First-principles data

At the r2SCAN meta-GGA level, Ni5PdSbTe2 in I4mm shows a quadrupole coupling size (Sb) of 49.2 MHz and a highest NQR line (Sb) of 14.8 MHz.
At the r²SCAN+rVV10 level, Cs2ScGaS4 in #70 shows a quadrupole coupling size (Sc) of 9.69 MHz, a highest NQR line (Sc) of 2.02 MHz, a field gradient Vzz (Ga) of -2.56 ×10²¹ V/m², a field gradient's asymmetry (Ga) of 0.25, a quadrupole coupling size (Ga) of 10.6 MHz and a highest NQR line (Ga) of 5.34 MHz.
According to r²SCAN+rVV10, C22H15NOS in P-1 has a quadrupole coupling size (N) of 3.58 MHz, a highest NQR line (N) of 2.99 MHz, a field gradient Vzz (S) of 17.3 ×10²¹ V/m², a field gradient's asymmetry (S) of 0.85, a quadrupole coupling size (S) of 29.0 MHz and a highest NQR line (S) of 16.1 MHz.
According to r2SCAN meta-GGA, Cs2GaF5 in P4/mmm has a quadrupole coupling size (Ga) of 37.8 MHz and a highest NQR line (Ga) of 18.9 MHz.
According to r²SCAN+rVV10, PtN2S2 in #12 has a quadrupole coupling size (S) of 10.9 MHz and a highest NQR line (S) of 5.43 MHz.
At the r2SCAN meta-GGA level, Ba2Ag2ZnO2Se2 in #64 shows a quadrupole coupling size (O) of 4.49 MHz, a highest NQR line (O) of 1.32 MHz, a field gradient Vzz (Se) of 10.2 ×10²¹ V/m² and a field gradient's asymmetry (Se) of 0.00.
According to r2SCAN meta-GGA, Li6CeU2N6 in #147 has a quadrupole coupling size (N) of 0.437 MHz and a highest NQR line (N) of 0.419 MHz.
At the r2SCAN meta-GGA level, Y8PdGa2 in C2/m shows a quadrupole coupling size (Ga) of 13.6 MHz and a highest NQR line (Ga) of 6.82 MHz.
At the r2SCAN meta-GGA level, Hf3Ta3FeGa2 in #189 shows a quadrupole coupling size (Ga) of 37.9 MHz and a highest NQR line (Ga) of 19.0 MHz.
At the r2SCAN meta-GGA level, ScPd5B in #123 shows a quadrupole coupling size (B) of 0.053 MHz and a highest NQR line (B) of 0.027 MHz.
According to r2SCAN meta-GGA, HfBeSi in #194 has a quadrupole coupling size (Be) of 0.072 MHz, a highest NQR line (Be) of 0.036 MHz, a field gradient Vzz (Si) of 0.63 ×10²¹ V/m² and a field gradient's asymmetry (Si) of 0.00.
At the r2SCAN meta-GGA level, YPdCuGa2 in I-4m2 shows a quadrupole coupling size (Cu) of 1.82 MHz, a highest NQR line (Cu) of 0.909 MHz, a field gradient Vzz (Ga) of -2.41 ×10²¹ V/m², a field gradient's asymmetry (Ga) of 0.93, a quadrupole coupling size (Ga) of 9.97 MHz and a highest NQR line (Ga) of 5.65 MHz.
At the r2SCAN meta-GGA level, Sc2Zr2Rh3 in #166 shows a quadrupole coupling size (Zr) of 26.0 MHz and a highest NQR line (Zr) of 7.79 MHz.
According to r2SCAN meta-GGA, Bi2OF4 in #15 has a quadrupole coupling size (O) of 0.959 MHz and a highest NQR line (O) of 0.266 MHz.
At the r2SCAN meta-GGA level, ScPd4Ag3 in #139 shows a quadrupole coupling size (Pd) of 100 MHz and a highest NQR line (Pd) of 29.1 MHz.
At the r2SCAN meta-GGA level, Li2SrOs2O7 in I4/mmm shows a quadrupole coupling size (Sr) of 3.64 MHz and a highest NQR line (Sr) of 0.606 MHz.